DFT results

According to DFT-PBE, cubic Nd3Y5Fe2Zn2 [No. 216] has a lattice parameter a of 13.41 angstrom. At the DFT-PBE level, tetragonal TiTaRu2 [No. 123] shows a lattice parameter a of 3.104 angstrom, a cell length c of 6.338 angstrom, a calculated density of 11.72 g/cm^3 and an average distance from each atom to its closest neighbor of 2.691 angstrom. At the DFT-PBEsol level, monoclinic ordered TiSi0.75Ge0.25 [No. 10] (-1.2% biaxial strain in the (001) plane) shows a lattice parameter a of 4.237 angstrom, a lattice parameter b of 3.574 angstrom, a cell length c of 7.617 angstrom, a calculated density of 5.023 g/cm^3, an average distance from each atom to its closest neighbor of 2.600 angstrom and a minimum distance from Ge to its nearest neighbors of 2.644 angstrom. At the DFT-PBEsol level, orthorhombic ordered Sn0.5Si0.5O2 [No. 31] (+0.75% biaxial strain in the (100) plane) shows a lattice parameter a of 2.948 angstrom, a lattice parameter b of 9.173 angstrom, a cell length c of 4.463 angstrom, a calculated density of 5.801 g/cm^3, an average distance from each atom to its closest neighbor of 1.869 angstrom and a minimum distance from Sn to its nearest neighbors of 2.005 angstrom.